Computed values

*CH$_{2}$NC → *CHNC + *H on the Al/Ru-terminated RuAl(110) facet
functional: rev-vdW-DF2
remark: the barrier may be far too high, as the path may not begin at the reactant's lowest pose
TS C···H distance (bond cleavage): 1.46 Å
transition-state imaginary-mode wavenumber with immobile slab atoms, sign dropped: 750 cm-1
q$_{ads}$(TS), net Bader charge: -0.76 e
zero-point energy correction to the forward activation energy: -0.14 eV

reaction Ti(CH3CH(CH3)O)4* → Ti(CH3CH(CH2)O)(CH3CH(CH3)O)3* + H* on Si/Ti-terminated Ti5Si3(0001)
functional: rev-vdW-DF2
remark: the program warned about an electronic state
TS C···H distance (bond cleavage): 1.41 Å
transition-state imaginary-mode wavenumber with immobile slab atoms, sign dropped: 945 cm-1
q$_{ads}$(TS), net Bader charge: -1.16 e
zero-point energy correction to the forward activation energy: -0.19 eV

CH$_{3}$C(CH)NH$_{2}$* → CH$_{2}$C(CH)NH$_{2}$* + H* step on a θ-CuAl$_{2}$(101) slab with mixed Al/Cu termination
functional: rev-vdW-DF2
TS C···H distance (bond cleavage): 1.85 Å
transition-state imaginary-mode wavenumber with immobile slab atoms, sign dropped: 573 cm-1
q$_{ads}$(TS), net Bader charge: -1.48 e
zero-point energy correction to the forward activation energy: -0.18 eV

reaction Ru(hfac)2(CO)2* → Ru(CF3C(O)CC(CF3)O)(hfac)(CO)2* + H* on Ru(0001) precovered with 15.7 Zn per nm², 1.59 nm² cell, hfac: hexafluoroacetylacetonate
functional: rev-vdW-DF2
remark: the barrier may be too high, as the path starts above the reactants' lowest state
TS C···H distance (bond cleavage): 2.14 Å
transition-state imaginary-mode wavenumber with immobile slab atoms, sign dropped: 586 cm-1
q$_{ads}$(TS), net Bader charge: -1.60 e
zero-point energy correction to the forward activation energy: -0.30 eV

cyclo[CH$_{2}$CH$_{2}$CH$_{2}$CH$_{2}$CH$_{2}$]* → cyclo[CH$_{2}$CH$_{2}$CH$_{2}$CH$_{2}$CH]* + H* on Ir(100)
functional: rev-vdW-DF2
TS C···H distance (bond cleavage): 1.50 Å
transition-state imaginary-mode wavenumber with immobile slab atoms, sign dropped: 808 cm-1
q$_{ads}$(TS), net Bader charge: 0.08 e
zero-point energy correction to the forward activation energy: -0.08 eV

Rh(CH$_{2}$CHCHCH$_{2}$)(a) → Rh(CH$_{2}$CHCHCH)(a) + H(a) on the Rh(100) facet
functional: rev-vdW-DF2
TS C···H distance (bond cleavage): 1.63 Å
transition-state imaginary-mode wavenumber with immobile slab atoms, sign dropped: 789 cm-1
q$_{ads}$(TS), net Bader charge: -0.16 e
zero-point energy correction to the forward activation energy: -0.17 eV

the reaction CH2CHCH2* → CH2CCH2* + H* on Ni-terminated δ-Ni2Si(100) (axes b < a < c) precovered with 1.9 Cl per nm², 1.05 nm² cell
functional: rev-vdW-DF2
TS C···H distance (bond cleavage): 1.92 Å
transition-state imaginary-mode wavenumber with immobile slab atoms, sign dropped: 435 cm-1
q$_{ads}$(TS), net Bader charge: -0.59 e
zero-point energy correction to the forward activation energy: -0.20 eV

CH$_{2}$N* → HCN* + H* on Al/Cu-terminated η2-CuAl(001) (axes b < c < a)
functional: rev-vdW-DF2
TS C···H distance (bond cleavage): 1.53 Å
transition-state imaginary-mode wavenumber with immobile slab atoms, sign dropped: 805 cm-1
q$_{ads}$(TS), net Bader charge: -1.70 e
zero-point energy correction to the forward activation energy: -0.20 eV